Simulation summary

Ga2AlP2As (space group Cm, monoclinic)
functional: DFT (PBEsol)
remark: doubtful
average electron effective mass: 0.35 m_e

cassiterite (tin dioxide), (001) biaxial strain, ε = -4.5%
functional: DFT (PBEsol)
elastic strain energy: 49.33 meV atom⁻¹
mean in-plane stress σ∥ (positive = tensile): -14.63 GPa